DFT results

Rh2CrGe in I4/mmm | rSCAN (remark: doubtful: it includes the strain energy of another functional's geometry) | energy of formation: -0.4 eV per atom
CuZn3S4 in P-43m, under uniaxial strain of +3% in the [111] direction, other dimensions fixed | SevenNet-0 (machine-learned potential) | energy relative to the unstrained cell: 6.805 meV/atom | uniaxial stress, positive in tension: 3.596 GPa
BiFe2NaO6 in R3, moments aligned ferromagnetically | DFT-r2SCAN | largest spin moment on one atom: 3.719 μB
bismuth niobate in Cmc2_1 | r2SCAN+rVV10 (remark: doubtful: it includes the strain energy of another functional's geometry) | energy of formation: -2.4 eV per atom
Al4Cu6Rh3Ag3 in Cm | DFT-r2SCAN | lowest optical phonon at the zone centre (negative if imaginary): 50.33 cm⁻¹
Ni4Pt3Fe in Immm | DFT-PBEsol | energy of formation: -0.1 eV per atom
C2I4O2Pt2 in C2/c, at 1 GPa | DFT (LDA) | calculated smallest direct gap: 1.499 eV
Pb5CdSe3Te3 in P3m1 | DFT-HSE06 | calculated band gap: 1.0 eV
Pt3Rb2S4 in Fmmm, (001) in-plane biaxial strain of -3% | DFT-PBEsol (remark: doubtful) | mean electron mass: 0.82 electron masses
In2ZnAg in R-3m | r2SCAN+D4 | density of states within about 0.2 eV of the Fermi level: 0.306 states/eV per atom
Sn2Cd3Se2Te3 in C2/m, on the lattice of Sn2Ge3Se2Te3 | DFT (LDA) | density of states within about 0.2 eV of the Fermi level: 0.127 states/eV per atom
GaNbHfC in P-6m2, at the lattice parameters of TiNbGaC | PET-OMat-S (machine-learned potential) | shear modulus (Hill average): 119.2 GPa | Young's modulus (Hill average): 301.0 GPa | elastic constant C11: 357.2 GPa | elastic constant C12: 140.6 GPa | elastic constant C13: 145.4 GPa | elastic constant C33: 324.8 GPa
PdIr3Mn in Imm2, at the lattice parameters of MnCo3Pd | DFT-r2SCAN | density of states within about 0.2 eV of the Fermi level: 0.841 states/eV per atom
In8Co in P-62m, (0001) in-plane biaxial strain of +1.5% | DFT-PBEsol | calculated band gap: 0.0 eV
CrPdSe4 in P2/m, opposite spins on successive (001) layers | rev-vdW-DF2 | volume: 20 Å³ per atom
BiAuO2 in P2_1/m | rev-vdW-DF2 | energy of formation: -0.9 eV per atom
Ag3Cr in Pm-3m | DFT-r2SCAN | net moment: 1.2 μB per atom
C5H8N4O4 in Cc, at 4 GPa | MGGAC | hole mass (harmonic mean over directions): 2.649 m_e
CoLa in P6_3/mmc, (0001) in-plane biaxial strain of +0.5% | DFT-PBEsol | volume: 22 Å³ per atom
Pb3MgSe4 in R-3m | DFT-r2SCAN | volume: 27 Å³ per atom
Co2AuCuN in P4/mmm | DFT-r2SCAN (remark: not the ground state) | net moment: 0.0 μB per atom
Lu4Sb2BiAs in R-3m, R-3m configuration, 20% heteroatomic pairs | PET-OMAD-S (machine-learned potential) (remark: doubtful: it relaxed to a cell whose proportions differ from the given one's by over 8%) | energy of formation: -0.9 eV per atom
Cu7Au3 in C2/m | vdW-DF3-opt2 | density of states within about 0.2 eV of the Fermi level: 0.284 states/eV per atom
Au2Mg2Ca in I4/mmm | vdW-DF3-opt2 | volume: 22 Å³ per atom
zinc metatitanate in Pnma, at the lattice parameters of CdTiO3 | DFT-r2SCAN | mean distance to the nearest neighbour: 1.967 Å | mean distance from the Zn site to its 8 nearest neighbours: 2.506 Å
GeBi6Te10 in R-3m, -3.6% biaxial strain in the (0001) plane | revPBE0 | calculated band gap: 1.5 eV
MnTeS2 in R-3m, (0001) in-plane biaxial strain of -1% | CHGNet 0.3.0 (machine-learned potential) | energy relative to the unstrained cell: 0.708 meV/atom | mean in-plane stress, positive in tension: -0.670 GPa
CoAuS2 in C2/c | MACE-MPA-0 (machine-learned potential) | volume: 17 Å³ per atom
ilmenite cadmium metastannate in R-3, +2.4% uniaxial strain parallel to [1-100] | GW (G0W0 from HSE06) | calculated band gap: 3.0 eV [experiment: unstrained CdSnO3 (ilmenite, R-3): band gap 3.07 eV]
C2H2N6O4 in P2_1/c, P = 4 GPa | EV93 | calculated smallest direct gap: 3.039 eV
Al3ZnNiPtZr3 in P-6 | mBEEF | density of states within about 0.2 eV of the Fermi level: 0.421 states/eV per atom
Al3Ag3Ni in R3m | EAM (force field) | bulk modulus: 106 GPa